Task: estimate the r²SCAN result for Ag5Au3S4 (P1).
Answer: me* at 3° from [1−1−1] 0.23 m₀, CB effective mass me* at 28° from the a* direction 0.45 m₀ and me* at 20° from [110] 0.76 m₀

Q: What does r²SCAN give for ScGaO3 (P63/mmc)?
A: The electron mass m* in the basal (ab) plane is 0.40 m₀ and the effective electron mass in the c direction is 0.43 m₀.

Task: estimate the r2SCAN+rVV10 result for N3H13S2O8 (C2/c).
Answer: me* at 20° from [10−1] 0.51 m₀, electron effective mass along the b axis 0.52 m₀ and me* at 4° from [101] 0.54 m₀

Task: estimate the r²SCAN result for Bi3ScO6 (P21/c).
Answer: CB effective mass me* at 27° from the a* direction 0.43 m₀, me* at 7° from [10−1] 0.58 m₀ and electron effective mass along the b axis 0.83 m₀

Task: estimate the r²SCAN result for TlDy2CuS4 (Cmcm).
Answer: effective mass of electrons along the crystallographic a axis 0.29 m₀, electron effective mass along the b axis 0.90 m₀ and effective electron mass in the c direction 6.5 m₀

Q: What does r2SCAN+rVV10 give for K4Tb3HoS8 (R-3m)?
A: The electron mass m* in the basal (ab) plane is 0.52 m₀ and the effective electron mass in the c direction is 0.74 m₀.

Q: What does r2SCAN+rVV10 give for Ba2(CN2)Br2 (C2/m)?
A: The electron effective mass along the b axis is 0.45 m₀, the electron effective mass at 25° from the normal to the ab plane is 0.53 m₀ and the me* at 10° from [10−1] is 0.71 m₀.

Q: What does r2SCAN+U give for Li2WSi2O7 (P-1)?
A: The CB effective mass me* at 22° from the a* direction is 22 m₀.

Q: What does r2SCAN+rVV10 give for Sn2(SO4)F2·H2O (P21/c)?
A: The CB effective mass me* at 19° from the a* direction is 1.1 m₀, the electron effective mass along the b axis is 1.2 m₀ and the electron effective mass at 19° from the c axis is 1.8 m₀.

Task: estimate the r²SCAN result for CsF3 (R-3m).
Answer: effective electron mass in the c direction 0.93 m₀

Q: What does r²SCAN give for YAl6Si18O2N30 (P1)?
A: The effective electron mass in the c direction is 35 m₀.

Task: estimate the r2SCAN+rVV10 result for C10H8ClN3O2Zn (P-1).
Answer: electron effective mass at 9° from the c axis 3.5 m₀, conduction-band effective mass at 10° to the b direction 5.0 m₀ and CB effective mass me* at 6° from the a* direction 32 m₀